Simulation summary

According to DFT-PBEsol, Ce3SnO8 [C2/m, monoclinic] (remark: without LO-TO splitting) has a highest optical phonon frequency at Γ of 553 1/cm.
At the DFT-PBE level, ScGeSbTe4 [I-4m2] (+0.75% biaxial strain in the (001) plane) shows an atomic volume of 31.4 Å³/atom.
At the DFT-PBE level, NiCu [P4/nmm, tetragonal] shows an intraband plasma energy for polarisation parallel to the c axis of 5.175 eV, an orientation-averaged ρλ product of 7.334 10⁻¹⁶ Ω m², a ρλ perpendicular to the c-axis of 6.725 10⁻¹⁶ Ω m² and a bulk resistivity × MFP, c direction of 8.958 10⁻¹⁶ Ω m².
At the Tersoff (force field) level, SiGe [P3m1, trigonal] (biaxially strained by +1.5% in the (11-20) plane) shows an energy relative to the unstrained structure of 5.476 meV per atom and an average in-plane stress (tensile positive) of 2.686 GPa.